Simulation summary

cubic Mg<sub>2</sub>Ge (111), d<sub>slab</sub> = 7.3 Å by HSE06@PBE => EA 2.45 eV
Ru, slab cut parallel to the (001) plane, around 10 Å in thickness by LDA => density of states N(E) averaged over approximately E<sub>F</sub> ± 0.2 eV 1.540 states/eV per atom
Na2Se3 [Cmc21], (110) surface, 5.8 Å film by GGA-PBEsol => EA 3.25 eV
tetragonal SnO, substitutional fluorine on the oxygen site, 1 in every 16 substituted by r2SCAN+D3(BJ) => lattice parameter a 3.793 Å, cell length c 4.698 Å, average of the 4 shortest interatomic distances from the doping site 2.369 Å, ΔV<sub>atom</sub>/V<sub>atom</sub> -1.858 %